DFT results

According to B3LYP-D4/C-PCM, the aqueous cleavage of the Si-Ge bond of SiH2(GeH3)-GeH3 (a cluster model of SiGe) by HF2⁻ (1 further explicit water, etchant at 1 mol/L, associative path) (remark: this method missed its lab check; a lower path may exist; with so few waters the barrier may be far off; ωB97M-V's barriers for Ge and SiGe are far above those from measured etch rates) has a G(top) − G(bottom) at 25 °C for the two points that set the ωB97M-V barrier of 108.2 kJ/mol.
According to B3LYP-D4/C-PCM, the aqueous etch step in which HF2⁻ breaks the Si-O bond of the Al-silicate cluster SiF3-OAl(OH)2(H2O) (explicit solvation by 3 further H2O, 1 mol dm⁻³ etchant, by an associative mechanism) (remark: this method missed its lab check; another path, with a much lower barrier, may be taken instead; the metal has fewer neighbors than in many solids, so may react far more easily than its film; the metal may hold too few waters; forms with a further bridge, which can be much lower, were left out) has a G(top) − G(bottom) at 25 °C for the two points that set the ωB97M-V barrier of 46.8 kJ/mol.
According to B3LYP-D4/C-PCM, NH3-assisted hydrolysis of the Ge–Si bond in the SiGe cluster model GeH(OH)2-SiH3 in aqueous solution (explicit solvation by 3 further H2O, 1 mol dm⁻³ etchant, by an associative mechanism) (remark: this method missed its lab check; ωB97M-V's barriers for Ge and SiGe are far above those from measured etch rates) has a G(top) − G(bottom) at 25 °C for the two points that set the ωB97M-V barrier of 132.5 kJ/mol.
According to B3LYP-D4/C-PCM, Si-O bond breaking by acid hydrolysis (H3O⁺, aqueous) in the SiF3-OSi(OH)3 cluster model of SiO2 (1 further explicit water, etchant at 1 mol/L, associative path) (remark: this method missed its lab check; a lower path may exist; with so few waters the barrier may be far off) has a G(top) − G(bottom) at 25 °C for the two points that set the ωB97M-V barrier of 109.6 kJ/mol.
According to B3LYP-D4/C-PCM, HF-induced Si–O bond scission in Si(CH3)(OH)2–OSiH3 (low-k OSG cluster model) in water (without additional explicit water molecules, etchant 1 mol L⁻¹, associative route) (remark: this method missed its lab check) has a G(top) − G(bottom) at 25 °C for the two points that set the ωB97M-V barrier of 102.3 kJ/mol.